DFT results

RbSnH (Ama2) | r2SCAN | mean atomic volume 30.8 Å³/atom
MoCuAl (I4mm) | r2SCAN | ρ_calc 7.449 g/cc | average nearest-neighbor distance 2.619 Å | a 2.679 Å | unit cell dimension c 11.59 Å | Mo-site bond length averaged over the 12 nearest neighbours 2.736 Å
AlGaInAs₃ (Imm2, no. 44) | PET-OMAD-S+D3(BJ) (machine-learned potential) | mean atomic volume 23.8 Å³/atom
InAg₂Au₂ (C2/m, no. 12) | HSE06 | mean density of states in a window of roughly ±0.2 eV centred on EF 0.239 states/eV per atom
MoSeTe (R3m, no. 160), (0001) plane strained biaxially by +1.5% | HSE12 | calculated Eg (direct) 1.702 eV
GaAl₃N₂PAs (Cm, no. 8) | HSE06 | calculated band gap 0.00 eV
PdSc₃O (I4/mcm, no. 140) | SCAN+rVV10 | mean density of states in a window of roughly ±0.2 eV centred on EF 0.823 states/eV per atom
Sc2ZrO (Cmmm) | BLYP | mean density of states in a window of roughly ±0.2 eV centred on EF 0.982 states/eV per atom | average band velocity magnitude at EF 2.804 10⁵ m/s